First-principles data

amorphous Si3N4 surface with 4.3 NH2 nm⁻² and 4.3 NH nm⁻², reaction [C4H10O3Si]H* + RuO4 → [C4H10O3Si]ORuO2(OH)* at a full inhibitor layer of butyltrihydroxysilane (bound by Si(nBu)(OH)3 + NH2* → SiC4H11O3* + NH3; 3.4 per nm²), 1.16 nm² slab cell, gas phase at 10 Pa
functional: transition-state theory on rev-vdW-DF2//r²SCAN+rVV10
remark: not checked against measurements; its edge-sharing tetrahedra may be unusually reactive; one patch of a glass that a learned potential made; the slab has a lower form; with estimated vibrations
E_a(from adsorbed state, 250 °C) in the Arrhenius rate law: 0.71 eV
log10 of the rate constant from the adsorbed state in s⁻¹ at 250 °C: 5.2
log10 of the reverse rate constant in s⁻¹ at 250 °C: -1.1
log10 of the reactive sticking coefficient at 250 °C: -8.3

amorphous SiO2 with 4.1 OH per nm², reaction OH* + PhPO3H2 → C6H6O3P* + H2O (PhPO3H2 = phenylphosphonic acid), 1.45 nm² cell, gas at 10 Pa
functional: transition-state theory on ωB97M-V//r²SCAN+rVV10
remark: r2SCAN+rVV10 missed its lab check on sticking probabilities; one patch of a glass that a learned potential made; the slab has a lower form
E_a(from adsorbed state, 250 °C) in the Arrhenius rate law: 0.83 eV
log10 of the rate constant from the adsorbed state in s⁻¹ at 250 °C: 4.4
log10 of the reverse rate constant in s⁻¹ at 250 °C: 6.3
log10 of the reactive sticking coefficient at 250 °C: -0.3